First-principles data

InGaZnO4 (amorphous, low density, 4.75 g/cm³), O atom (neighbours Ga at 1.86 Å (which has 4 O), Zn at 1.92 Å (3 O), In at 2.21 Å (5 O)), melt-quench model no. 8, without defects, 1 eV smearing, energy calibration from the experimental ZnO peak position by r²SCAN with a full core hole (remark: such values missed their lab check; a learned potential made the glass) => onset of the O K-edge absorption (where the cross-section reaches 0.25 Mb) 531.82 eV, centroid of the O K-edge absorption (over 528 to 548 eV) 538.42 eV, peak energy of the O K-edge absorption (1st of 4 peaks) 533.2 eV, peak energy of the O K-edge absorption (2nd of 4 peaks) 537.0 eV, peak energy of the O K-edge absorption (3rd of 4 peaks) 542.8 eV, peak energy of the O K-edge absorption (4th of 4 peaks) 546.5 eV